Computed values

Formula	Space group	Functional	Remark	Closest atom–atom distance [angstrom]
InNbO4	#13	DFT (PBEsol)	-	1.875
In3Ga2As5	C2	DFT (r2SCAN)	-	2.458
Ag6Al	#12	DFT (r2SCAN)	-	2.826
scheelite-type PrAsO4	-	DFT (PBEsol)	doubtful	1.710
Ta5Cr	#12	DFT (r2SCAN)	-	2.688
ZrTaW2C4	P21/m	DFT (r2SCAN)	-	2.147
Ca3Ga4Al2	#12	DFT (r2SCAN)	-	2.549
Mg5CdS6	C2/m	hybrid DFT (HSE06)	-	2.559
In2GaP2Sb	#8	hybrid DFT (HSE06)	-	2.368
Rb2TcBr2I4	#12	DFT (r2SCAN)	-	2.502
Sc3Hf2N4	C2/m	DFT (r2SCAN)	-	2.182
Pt3Au2Cu4	C2/m	DFT (r2SCAN)	-	2.632
Nb2VC2	#12	DFT (r2SCAN)	-	1.982
SrLaO4	#8	DFT (r2SCAN)	-	1.368
KTcO3	#11	DFT (PBEsol)	-	1.702
CaMgF4	#15	hybrid DFT (HSE06)	-	1.933
RbO2F2	#12	DFT (PBEsol)	-	1.175
MgTl2Cl4	#12	hybrid DFT (HSE06)	-	2.466
MgLa2RhO6	#14	DFT (r2SCAN)	-	1.979
Pd2Au4In3	#15	DFT (r2SCAN)	-	2.762
GaAl2P2Sb	Cm	hybrid DFT (HSE06)	-	2.373
RbAuBr4	#14	hybrid DFT (HSE06)	-	2.434
Zr2In	#12	DFT (r2SCAN)	-	3.079
Mn2Fe3Pd	#12	DFT (PBEsol)	doubtful	2.439